GGA-PBEsol run on ReMoS4, sheet, -0.8% uniaxial strain in its plane, at right angles to a shortest lattice vector finished: WF = 4.5 eV